Computed values

Y4Te3Se5 (space group Fmm2) was studied in DFT-PBEsol (remark: doubtful: the cell and its end members may not have kept one structure), where its ΔH$_{mix}$ relative to YTe$_{2}$ (P4/nmm) and YSe$_{2}$ (P4/nmm) equals 34.58 meV per atom.